Cs6LaScAs4O16 (space group P-3m1, #164) by r2SCAN -> formation energy -2.17 eV per atom